{"compound": "GaN(0001) with an overlayer of HfO₂", "system": "Ga dangling bond (backed by three N) (charge +1; 1.2 Å into the GaN from the interface at the Ga face (0001) of GaN; nearest its centre are Ga at 0.0 Å, N at 1.9 Å and N at 1.9 Å) in a stack", "method": "PBEsol on HSE06 geometries", "remark": "atoms' shifts narrowly missed their lab check; one small model of the interface", "defect-induced ΔEB(Ga 2p) (initial state, averaged over 2 atoms 3.3 Å from the defect center) [eV]": 0.30, "initial-state contribution to the defect-induced O 1s binding-energy shift of an atom 3.6 Å from the defect's center [eV]": 0.24, "defect-induced ΔEB(N 1s) (initial state, averaged over 2 atoms 3.7 Å from the defect center) [eV]": 0.27}